{"compound": "ZrHf4Se8Te2", "space_group": "Cm", "system": "ultrathin sheet, 1 layer", "method": "r2SCAN+D3(BJ)-ATM", "electron affinity χ [eV]": 4.97}
{"compound": "RbPO3", "space_group": "P21/c", "system": "(001)-oriented surface, 12.0 Å film", "method": "r2SCAN", "electron affinity χ [eV]": 0.65}